Computed values

CH2OH/Cu(111) by rev-vdW-DF2 -> d_min(C–Cu), adsorbate C to surface Cu 2.11 Å, d_min(O–Cu), adsorbate O to surface Cu 2.23 Å, r_max(C–H), adsorbate-internal bonds 1.11 Å, C–O bond distance in the adsorbate 1.46 Å, O–H bond distance in the adsorbate 0.98 Å